Within HSE06 hybrid DFT, Pt at an interstitial site (Pt_{i}) in beta-SiC (remark: a lower state may be missing; this method missed its lab check on levels) is found to have a no-phonon line energy for hole trapping by the defect in charge state 0 of 1.18 eV, a relaxation energy E_rel (hole capture, initial charge 0) of 0.32 eV, a mean energy of the phonons coupled to hole capture by a centre of charge 0 of 72 meV, a HR factor S, lower limit (h⁺ capture, charge state 0) of 4.5, a classical hole capture barrier from the configuration coordinate diagram (initial charge 0) of 0.57 eV and a peak photon energy emitted if hole capture by the 0 charge state is radiative of 0.86 eV.
Ti at an interstitial site (Ti_{i}) in tetragonal ZrO2 was studied in r2SCAN with HSE06 band edges (remark: a lower state may be missing), where its no-phonon line energy for hole trapping by the defect in charge state +2 equals 3.31 eV, its relaxation energy E_rel (hole capture, initial charge +2) equals 0.94 eV, its mean energy of the phonons coupled to hole capture by a centre of charge +2 equals 62 meV, its HR factor S, lower limit (h⁺ capture, charge state +2) equals 15.1, its classical hole capture barrier from the configuration coordinate diagram (initial charge +2) equals 1.49 eV and its free-to-bound emission linewidth at 300 K (hole capture in charge state +2) equals 0.62 eV.
C replacing B (CB) in cubic BAs (space group F-43m) was studied in HSE06 hybrid DFT (remark: this method missed its lab check on levels), where its no-phonon line energy for hole trapping by the defect in charge state 0 equals 1.55 eV, its relaxation energy E_rel (hole capture, initial charge 0) equals 0.11 eV, its mean energy of the phonons coupled to hole capture by a centre of charge 0 equals 58 meV, its HR factor S, lower limit (h⁺ capture, charge state 0) equals 1.9, its classical hole capture barrier from the configuration coordinate diagram (initial charge 0) equals 4.87 eV and its peak photon energy emitted if hole capture by the 0 charge state is radiative equals 1.45 eV.
Within r2SCAN with HSE06 band edges, Fe on Ga's site in GaAl7N8 (space group Cm) (an ordered alloy) (remark: this method missed its lab check on levels) is found to have a no-phonon line energy for hole trapping by the defect in charge state -1 of 3.68 eV, a relaxation energy E_rel (hole capture, initial charge -1) of 0.61 eV, a mean energy of the phonons coupled to hole capture by a centre of charge -1 of 85 meV, a HR factor S, lower limit (h⁺ capture, charge state -1) of 7.3, a classical hole capture barrier from the configuration coordinate diagram (initial charge -1) of 3.82 eV and a free-to-bound emission linewidth at 300 K (hole capture in charge state -1) of 0.56 eV.